Computed values

r2SCAN predicts that tetragonal Cs$_{5}$AgI$_{4}$ in I4/mmm has a formation energy of -1.5 eV per atom.

r2SCAN gives trigonal Cd$_{3}$Zn$_{3}$S$_{2}$Te$_{4}$ in P3m1 (+2.25% shear strain between [1-100] and [0001]) an energy relative to the unstrained cell of 0.674 meV/atom and a shear stress of 0.338 GPa.